{"formula": "claudetite II (As2O3)", "sg": "P21/c", "xc": "r²SCAN+rVV10", "hole mass (along b) [m_e]": 1.3, "hole mass (at 12° from a) [m_e]": 1.9, "hole mass (at 12° from the normal to the ab plane) [m_e]": 2.3}
{"formula": "ordered Rb0.8Li0.2I", "sg": "R-3m", "xc": "r²SCAN+rVV10", "hole mass (in the ab plane) [m_e]": 6.5}
{"formula": "C18H10Ca2CuO14", "sg": "P-1", "xc": "r²SCAN+rVV10", "hole mass (at 13° from [1−10]) [m_e]": 10, "hole mass (at 19° from the normal to the ab plane) [m_e]": 27}
{"formula": "BaCaPdO3", "sg": "C2/m", "xc": "r²SCAN", "hole mass (along b) [m_e]": 0.57, "hole mass (along c) [m_e]": 40}
{"formula": "BaPr2CoS5", "sg": "I4/mcm", "xc": "r²SCAN", "hole mass (in the ab plane) [m_e]": 1.8, "hole mass (along c) [m_e]": 1.8}
{"formula": "BaPH", "sg": "R3m", "xc": "r²SCAN", "hole mass (in the ab plane) [m_e]": 0.51, "hole mass (along c) [m_e]": 0.56}
{"formula": "AcMgReO6", "sg": "P312", "xc": "r²SCAN", "hole mass (in the ab plane) [m_e]": 4.7, "hole mass (along c) [m_e]": 1.9}
{"formula": "huntite-type YFe3(BO3)4", "sg": "R32", "xc": "r²SCAN+U", "hole mass (in the ab plane) [m_e]": 3.2, "hole mass (along c) [m_e]": 4.7}
{"formula": "Ce3Sb2N2", "sg": "C2/m", "xc": "r²SCAN", "hole mass (at 19° from c) [m_e]": 0.55, "hole mass (at 19° from the normal to the bc plane) [m_e]": 1.7, "hole mass (along b) [m_e]": 2.2}
{"formula": "La3TcO6(BO3)", "sg": "P63", "xc": "r²SCAN", "hole mass (in the ab plane) [m_e]": 35, "hole mass (along c) [m_e]": 34}
{"formula": "RbNbO(SO4)2", "sg": "Pnma", "xc": "r²SCAN", "hole mass (along b) [m_e]": 13}
{"formula": "Rb2Te", "sg": "P63/mmc", "xc": "r²SCAN+rVV10", "hole mass (in the ab plane) [m_e]": 1.3, "hole mass (along c) [m_e]": 0.34}
{"formula": "Sr3LaRhO6", "sg": "R-3c", "xc": "r²SCAN", "hole mass (in the ab plane) [m_e]": 4.4, "hole mass (along c) [m_e]": 2.6}
{"formula": "rubidium iron feldspar (RbFeSi3O8)", "xc": "r²SCAN+U", "hole mass (at 3° from c) [m_e]": 5.0, "hole mass (at 20° from [1−10]) [m_e]": 18, "hole mass (at 14° from the normal to the ac plane) [m_e]": 44}
{"formula": "K3ZnNi2F9", "sg": "P-3m1", "xc": "r²SCAN+U", "hole mass (in the ab plane) [m_e]": 9.2, "hole mass (along c) [m_e]": 13}
{"formula": "β-Ca2SiO4", "sg": "P21/c", "xc": "r²SCAN", "hole mass (at 4° from a) [m_e]": 5.5, "hole mass (along b) [m_e]": 13}
{"formula": "CsErS2", "sg": "R-3m", "xc": "r²SCAN+rVV10", "hole mass (in the ab plane) [m_e]": 0.65, "hole mass (along c) [m_e]": 4.9}
{"formula": "C18H24N6O6S2", "sg": "P-1", "xc": "r²SCAN+rVV10", "hole mass (at 2° from [110]) [m_e]": 2.1, "hole mass (at 7° from [1−10]) [m_e]": 3.1}
{"formula": "CuTeF6", "sg": "P-1", "xc": "r²SCAN", "hole mass (at 8° from the normal to the ac plane) [m_e]": 0.62, "hole mass (at 6° from [10−1]) [m_e]": 2.1, "hole mass (at 8° from [101]) [m_e]": 3.4}
{"formula": "ordered Rb1.5K0.5F3", "sg": "C2/m", "xc": "r²SCAN", "hole mass (normal to the ab plane) [m_e]": 1.3}
{"formula": "Eu2H3I", "sg": "P-3m1", "xc": "r²SCAN", "hole mass (in the ab plane) [m_e]": 0.16, "hole mass (along c) [m_e]": 7.4}
{"formula": "Pd2P2O7", "sg": "C2/m", "xc": "r²SCAN", "hole mass (along b) [m_e]": 3.4, "hole mass (at 17° from a) [m_e]": 5.3, "hole mass (at 17° from the normal to the ab plane) [m_e]": 7.4}
{"formula": "BaSr2MoN4", "sg": "Pmn21", "xc": "r²SCAN", "hole mass (along a) [m_e]": 1.1, "hole mass (along c) [m_e]": 3.9, "hole mass (along b) [m_e]": 11}
{"formula": "TlMnMoF6", "sg": "P-31c", "xc": "r²SCAN+U", "hole mass (in the ab plane) [m_e]": 4.2, "hole mass (along c) [m_e]": 4.2}
{"formula": "Fr2LiAlP2", "sg": "Ibam", "xc": "r²SCAN+rVV10", "hole mass (along a) [m_e]": 1.3, "hole mass (along c) [m_e]": 2.6}
{"formula": "CsIrS2", "sg": "R-3m", "xc": "r²SCAN", "hole mass (in the ab plane) [m_e]": 0.73, "hole mass (along c) [m_e]": 3.2}
{"formula": "V4OF11", "sg": "P1", "xc": "r²SCAN+U", "hole mass (at 4° from a) [m_e]": 8.5, "hole mass (at 5° from the normal to the ac plane) [m_e]": 22}
{"formula": "PTeCl9", "sg": "Ima2", "xc": "r²SCAN+rVV10", "hole mass (along c) [m_e]": 1.3, "hole mass (along b) [m_e]": 1.4, "hole mass (along a) [m_e]": 4.0}
{"formula": "Na2LiGaI4", "sg": "P2/m", "xc": "r²SCAN+rVV10", "hole mass (at 17° from the normal to the ab plane) [m_e]": 0.69, "hole mass (along b) [m_e]": 1.4, "hole mass (at 17° from a) [m_e]": 5.2}
{"formula": "Cs2Ca2InCl7", "sg": "I4/mmm", "xc": "r²SCAN+rVV10", "hole mass (in the ab plane) [m_e]": 1.6}
{"formula": "Gd2H2ICl3", "sg": "P3m1", "xc": "r²SCAN+rVV10", "hole mass (in the ab plane) [m_e]": 1.1}
{"formula": "KNaVSe3", "sg": "C2/c", "xc": "r²SCAN+rVV10", "hole mass (along [10−1]) [m_e]": 0.54, "hole mass (along b) [m_e]": 1.8, "hole mass (at 2° from [101]) [m_e]": 2.5}